compound & symmetry & functional & U-projected spin moment magnitude from a calculation with spin-orbit coupling [μ_B] & net spin magnetisation including spin-orbit coupling [μB per formula unit] \\
\hline
U$_{3}$Cu$_{2}$S$_{7}$ & P6$_{3}$ & r2SCAN & 1.80 & 5.65 \\